Calculated properties

optPBE-vdW gives InScSe$_2$ (P4/mmm) a bulk elastic modulus of 54 GPa.

PBEsol0 gives BaNiTe2O8 (R-3) (120° spiral magnetic order) a calculated bandgap energy of 3.12 eV.